{"formula": "Ba2Au3Al", "sg": "Pmm2", "xc": "DFT-r2SCAN", "width of the hyperbolic region [eV]": 0.00, "average interband contribution to Im(ε) in the 800–2500 nm range": 30}
{"formula": "YMg2Al5", "sg": "I4/mmm", "xc": "DFT-r2SCAN", "width of the hyperbolic region [eV]": 0.00, "average interband contribution to Im(ε) in the 800–2500 nm range": 59}